Simulation summary

[HSE06 ΔSCF on r²SCAN+rVV10 geometries] pristine (-111) facet of m-ZrO2, Zr atom (in C6H18N3Zr; bonded to 3 N, and to 3 O of the surface) of reacted Zr(NMe2)4 (split into C6H18N3Zr (on O and Zr) and C2H6N (on Zr)), coverage 0.75 × 10¹⁴ cm⁻² (remark: its lab check passed, but had no case like this; other products may be lower; less sure for a transition metal in a compound): Zr 3d5/2 BE shift from the substrate signal = -0.58 eV